crystal & symmetry & system & method & elastic-constant Debye temperature T_D [K] \\
\hline
SnGeSi₄ & Cm & - & PET-OMAD-S (machine-learned potential) & 373.8 \\
Ga6AsSb5 & Pmm2 & - & DFT (PBEsol) & 258.4 \\
VMgO₂ & C2/m & - & DFT (r2SCAN) & 801.3 \\
AlCuMgTe₃ & Cm & - & DFT (PBEsol) & 214.1 \\
SnGaAgSe₄ & Imma & - & DFT (r2SCAN) & 204.9 \\
Zn₂MgSSe₂ & Imm2 & - & DFT (PBEsol) & 280.7 \\
Li₂BaO₂ & I4₁/amd & - & WC & 371.2 \\
ZrK₂F₄Br₂ & I4/mmm & - & hybrid DFT (HSE06) & 163.3 \\
Ni₂Au₃Sr & P6/mmm & - & DFT (r2SCAN) & 254.8 \\
LaNi2TaO6 & R3 & - & hybrid DFT (HSE06) & 420.9 \\
GdRbSeS & P2/m & on the lattice of CsGdSeS & hybrid DFT (HSE06) & 216.8 \\
ZnSr₂O₂I₂ & C2/m & - & DFT (PBEsol) & 209.4 \\
Zr3AlS & Cmcm & - & DFT (PBEsol) & 375.7 \\
NiPt₂Zr₃Ge₃ & P3m1 & - & DFT (PBEsol) & 340.7 \\
RuTaGe & P6̄m2 & - & DFT (r2SCAN) & 360.6 \\
Nb2V2C3 & C2/m & - & DFT (PBEsol) & 684.6 \\
SnCdCu₂Te₄ & Aem2 & - & DFT (PBEsol) & 169.5 \\
Pt5S & C2/m & - & DFT (PBEsol) & 244.5 \\
MoAl & C2/m & - & DFT (r2SCAN) & 458.9 \\
Ti₅Pt₆W & Cmmm & - & DFT (PBEsol) & 368.7 \\
AgPd₂Ba₂ & C2/c & on the lattice of Sr2Pd2Ag & DFT (PBEsol) & 188.2 \\
Ti₅C₂N₃ & Immm & - & DFT (PBEsol) & 973.7 \\
Al₅Cu₄Co & C2/m & - & DFT (r2SCAN) & 520.6 \\
YGa3N4 & Pmm2 & - & DFT (PBEsol) & 452.5 \\